LDA predicts that PbRb2PBr (Cmmm) has a volume of 34.8 Å³/atom.
PBEsol predicts that CrTa2C3 (Immm) ((001) plane strained biaxially by -1%) has a volume of 10.2 Å³/atom.